Simulation summary

With r2SCAN+rVV10, we obtain for a surface Ru atom (bonded to H and 9 Ru, and to N of the adsorbate; level with the adsorbate-free surface's top heavy atom) beside reacted Co(CO)3(NO) (turned into C3HCoNO4 (with H from the slab, on H and Ru)) on Ru(0001) slab with H adatoms in threefold fcc sites at full monolayer coverage (0.99 nm⁻² coverage) (remark: other products may be lower) a bonded Ru–H distance of 1.93 Å, a minimum bond distance r_min(Ru–Ru) of 2.59 Å, a longest Ru–Ru bond of 2.74 Å and a Ru–N bond length to the adsorbate of 2.08 Å.